Calculated properties

Task: estimate the r2SCAN+rVV10 result for ordered Ba0.5Sr0.5PbBr4 (#47).
Answer: m*h,a 1.1 m0, mh* along c 1.1 m0 and m*h,b 1.2 m0

Task: estimate the r²SCAN result for ZnPdMg2 (#63).
Answer: mean Bader charge on magnesium atoms 1.52 e, mean Bader charge on palladium atoms -2.50 e and mean Bader charge on zinc atoms -0.54 e

Task: estimate the r²SCAN result for AlGa4Pt3La2 (#115).
Answer: CIELAB lightness L* 77, CIELAB a* 2, b* coordinate in CIELAB colour space 3 and chroma C* 3

Q: What does r²SCAN give for MgSr3Ge2O8 (#15)?
A: The elastic stiffness constant C46 is 8.6 GPa.

Q: What does r²SCAN give for IrCs4O5 (#79)?
A: The maximum spin moment within an atomic sphere is 1.02 μB.

Q: What does r²SCAN give for LaCoN (P42/mmc)?
A: The Bader volume averaged over La sites is 20.4 Å³, the Bader volume averaged over Co sites is 17.3 Å³ and the Bader volume averaged over N sites is 12.2 Å³.

Task: estimate the r2SCAN+rVV10 result for Sr4P (#43).
Answer: incompressibility 19 GPa

Task: estimate the HSE result for Mg3PdO8B2 (#12).
Answer: calculated energy band gap 2.93 eV

Q: What does r²SCAN give for AgPd12Y3 (#123)?
A: The cell volume per atom is 16.8 Å³ per atom.

Task: estimate the r2SCAN+rVV10 result for Ba2NiBi5 (I4mm).
Answer: DOS at EF with SOC 0.42 per eV per atom

Q: What does r²SCAN give for Pd5HfSc2 (#55)?
A: The Hf–Pd nearest-neighbor distance is 2.68 Å and the Sc–Pd nearest-neighbor distance is 2.72 Å.

Task: estimate the r²SCAN result for HgPd6Th (#123).
Answer: average imaginary part of the interband relative permittivity (800–2500 nm) 23

Task: estimate the r²SCAN result for CuRh2Sc (#123).
Answer: EFG Vzz (Cu) -2.28 ×10²¹ V/m², electric field gradient asymmetry η at the copper nucleus 0.00, unsigned quadrupole coupling constant (QCC) of Cu 12.1 MHz and Cu NQR frequency ν_NQR (highest line) 6.06 MHz

Task: estimate the r²SCAN result for IrK3Rb2O6 (#12).
Answer: maximum spin moment within an atomic sphere 0.73 μB

Task: estimate the r²SCAN result for SnRhYb (#189).
Answer: ε1 at 633 nm -3.1 and absorptive part ε2 of the complex permittivity for 633 nm light 15

Task: estimate the r²SCAN result for Sn3ZnNi4Y2 (#115).
Answer: cell volume per atom 18.3 Å³ per atom